Simulation summary

HSE06 on r2SCAN+rVV10 geometries run on freestanding (001)-oriented ZrO2 thin film 8 cation layers thick, cut from the ferroelectric orthorhombic Pca2_1 phase, polar axis along c, uptake of 2 H2O per face per 27 Å² cell, face polarity as cut (remark: not checked against measurements; the film left that phase as it relaxed, and what it became depends on the search) finished: surface excess energy per unit area relative to the parent crystal and gaseous H2O at 0 K, averaged over both sides = -0.203 J m⁻², E_rel w.r.t. monoclinic P21/c bulk and H2O(g) at 0 K = 20.4 meV per cation
LDA on r2SCAN+rVV10 geometries run on freestanding (011)-oriented Hf0.5Zr0.5O2 thin film 8 cation layers thick, cut from the ferroelectric orthorhombic Pca2_1 phase, bare slab strained biaxially to -1.5%, with c as the polar axis and Hf planes alternating with Zr planes (remark: not checked against measurements; includes the effect of the field from its faces' net charge; it may have no barrier to the lower form; only metastable) finished: slab excess energy over the equally strained bulk, divided by the combined area of both faces = 1.940 J m⁻², energy relative to the unstrained bulk monoclinic (P21/c) phase = 590.8 meV per cation
HSE06 on r2SCAN+rVV10 geometries run on vacuum-separated HfO2 (001) slab containing 4 cation planes and constructed from the tetragonal structure (space group P42/nmc), bare slab, lateral cell dimensions optimized, areas based on the original cut, indices in the 3.6 × 3.6 × 5.2 Å basis (remark: not checked against measurements; the film left that phase as it relaxed, and what it became depends on the search) finished: surface excess energy per unit area relative to the parent crystal, averaged over both sides = 0.654 J m⁻², energy with respect to the bulk monoclinic (P21/c) phase = 414.1 meV per cation
r2SCAN+rVV10 run on unsupported w-GaN(0001) film (P6_3mc, 6 cation layers), 2×2 cell, adsorbates: OH⁻ (positive face) and H⁺ (negative face), coverage 2 per 35 Å² on each face (remark: not checked against measurements; unsure, as the film's gap is nearly or fully closed in r2SCAN+rVV10; includes the effect of the field from its faces' net charge) finished: surface excess energy per unit area relative to the parent crystal and gaseous H2O at 0 K, averaged over both sides = 1.205 J m⁻², ΔE vs. bulk WZ (P63mc) + free H2O at 0 K = 220.3 meV per cation, reaction energy ΔE per +/− charge pair deposited on the surfaces of the adsorbate-free slab, with H2O as reactant (negative if downhill) = -5.045 eV
r2SCAN+rVV10 run on unsupported w-ZnO(0001) film (P6_3mc, 6 cation layers), 2×2 cell, adsorbates: NH2⁻ (positive face) and H⁺ (negative face), coverage 3 per 36 Å² on each face (remark: not checked against measurements; the relaxation didn't fully converge; unsure, as the film's gap is nearly or fully closed in r2SCAN+rVV10; includes the effect of the field from its faces' net charge) finished: surface excess energy per unit area relative to the parent crystal and gaseous NH3 at 0 K, averaged over both sides = 1.142 J m⁻², ΔE vs. bulk WZ (P63mc) + free NH3 at 0 K = 214.8 meV per cation